Simulation summary

r2SCANh run on C15 LuAl2 finished: enthalpy of formation = -0.55 eV per atom
vdW-DF3-opt2 run on monazite-type SrSeO4 finished: enthalpy of formation = -1.82 eV per atom; vs experimental value: formation enthalpy = -1142.6 kJ/mol (298 K)